Computed values

Calculations on cubic PtGe (space group F-43m, #216) (under 4 GPa) with GGA-PBEsol yield a density of states at the Fermi level of 0.414 states/eV per atom and a mean Fermi velocity of 9.649 10⁵ m/s.

Calculations on trigonal NbTi2Mo3N6 (space group P3m1, #156) (under 7.5 GPa) with MACE-MPA-0 (machine-learned potential) yield a volume of 10 Å³/atom.

Calculations on Ge3Si3N8 (space group C2) with mBJ yield a calculated smallest direct gap of 4.305 eV.

With SevenNet-l3i5+D3(BJ) (machine-learned potential), we obtain for SiGeO4 (space group P1) (P1 order with 50% unlike pairs) a formation energy of -2.2 eV/atom.

With GGA-PBE, we obtain for monoclinic CoNiGeSi (space group P2_1, #4) (-0.8% equibiaxial strain in (001)) a lattice constant a of 4.540 Å, a lattice constant b of 4.518 Å, a lattice constant c of 4.627 Å, a density of 7.641 g/cm³, a mean distance to the nearest neighbour of 2.362 Å and a shortest distance from Ni to its first shell of neighbours of 2.352 Å.

Calculations on monoclinic BaGdBr5 (space group C2/c, #15) with PBE+U yield a volume of 32 Å³/atom.

With GGA-PBE, we obtain for tetragonal ScHgInC2 (space group P-4m2, #115) a formation energy of 0.9 eV/atom.

With MACE-MPA-0 (machine-learned potential), we obtain for ε-FeSi (space group P2_13, #198) (-0.5% equibiaxial strain in (111)) an energy relative to the unstrained cell of 0.680 meV/atom and a mean in-plane stress, positive in tension of -2.034 GPa.